Simulation summary

formula	symmetry	theory	worst-axis ρ0λ [×10⁻¹⁶ Ω m²]	spin polarization P of the electric current [%]
TiTa3Se6	P6322	DFT-r2SCAN	192	24